{"compound": "rhombohedral Sb₂Te₃", "system": "Cu_{Sb} center", "method": "DD-RSH-CAM", "distance from the Cu atom to its nearest neighbour, Te (charge -2) [Å]": 2.59, "displacement of the Cu atom from the lattice site (charge -2) [Å]": 1.08}
{"compound": "clean Si(100)-p(2×2) with buckled dimers", "system": "N atom (bonded to 2 C and Hf, and to Si of the surface; one of 2 alike) of intact adsorbed HfCp(NMe2)3, coverage 0.85 per nm²", "method": "r²SCAN ΔSCF on r²SCAN+rVV10 geometries", "remark": "not checked against measurements; partly dissociated, with a bond stretched by over 18%", "core-level N 1s binding-energy shift (relative to N bonded to 2 C and Hf in gaseous HfCp(NMe2)3) [eV]": 1.87, "initial-state part of the N 1s shift (relative to N bonded to 2 C and Hf in gaseous HfCp(NMe2)3) [eV]": 3.53, "final-state (screening) part of the N 1s shift (relative to N bonded to 2 C and Hf in gaseous HfCp(NMe2)3) [eV]": -1.66}
{"compound": "electron-impact ion-pair formation from gas-phase TeO(OH)₂ giving Te(OH)₂⁺ and O⁻", "method": "B2GP-PLYP-D3(BJ)//ωB97X-D3(BJ)", "remark": "not checked against measurements", "thermochemical threshold energy at 0 K [eV]": 11.05}
{"compound": "4H-SiC", "system": "Sc_{Si} center, in its lowest form at each charge", "method": "DD-r²SCAN", "remark": "not checked against measurements", "lowest principal value of the elastic dipole (positive if it expands the crystal) (charge 0) [eV]": 9.9, "middle principal value of the elastic dipole (positive if it expands the crystal) (charge 0) [eV]": 15.0, "highest principal value of the elastic dipole (positive if it expands the crystal) (charge 0) [eV]": 15.8}